r²SCAN+rVV10 predicts that the reaction Hf(NEtMe)4 → Hf(NEtMe)3* + NEtMe* (Hf(NEtMe)4 = tetrakis(ethylmethylamido)hafnium) at a full inhibitor layer of butylphosphonic acid (bound by BuPO3H2 → PC4H10O3* + ½ H2; 5.4 per nm²) on bare W(110) (1.48 nm² cell) (remark: not checked against measurements; a surface atom is drawn up, over an unknown barrier; its electronic state is in doubt; the inhibitors move aside, over an unknown barrier; the top may be a constrained point on the way into the layer) has a saddle-point energy relative to the isolated reactants of 9.43 eV and a change in transition-state energy due to the inhibitor (inhibited − uninhibited, most favorable site on each) of 12.70 eV. optB88-vdW//r²SCAN+rVV10 gives the reaction [C2H3O2]* + Ru(acac)2(CO)2 → [C2H3O2]Ru(acac)2(CO)* + CO (Ru(acac)2(CO)2 = bis(acetylacetonato)dicarbonylruthenium) at a full inhibitor layer of acetic acid (bound by AcOH + OH* → C2H3O2* + H2O; 3.4 per nm²), less one molecule per cell, on amorphous SiO2 with 4.1 OH/nm² (cell footprint 1.45 nm²) (remark: not checked against measurements; an unconfirmed saddle; one patch of a glass that a learned potential made; the slab has a lower form) a saddle-point energy relative to the isolated reactants of 1.29 eV and an energy barrier with respect to the adsorbed state of 2.57 eV.